When antimonselite (antimony(III) selenide) is calculated with r²SCAN+rVV10, the shear modulus is 14 GPa and the Young's modulus (Y) is 36 GPa.
We ran DFT-PBE on MnFe3 (space group P63/mmc) and found that its shear modulus is 140 GPa and its Young's modulus (Y) is 333 GPa.